First-principles data

crystal; system; functional; remark; transition level above valence band of amorphous In2O3 (+1/0) [eV]
substitutional Sn on an In site with added H near the amorphous HfO₂/amorphous In₂O₃ interface; 0.3 Å into the amorphous In2O3 from interface 1; HISS; "one site in one model; a metastable level in HSE06; the glass itself may hold the carrier; the same calculation in HSE06 missed its lab check"; 2.70